Zn2SSe (space group P3m1), -2.4% biaxial strain in the (0001) plane / DFT (PBEsol) (remark: without LO-TO splitting) / ω_max(Γ) 342 cm⁻¹